When the gas-phase dissociative ionization e⁻ + ZrCpMe → ZrCp⁺ + CH3 + 2 e⁻ is calculated with r2SCAN-D4//ωB97X-D3(BJ) (remark: not checked against measurements), the E_th (thermochemical, 0 K) is 8.33 eV.